DFT (r2SCAN) predicts that Ag2 S2 Sr1 (space group I41/amd) (+1.5% [100] uniaxial strain, lateral dimensions fixed) has a hole mass (harmonic mean over directions) of 0.527 m_e, an energy relative to the unstrained cell of 0.947 meV/atom and a uniaxial stress, positive in tension of 0.938 GPa.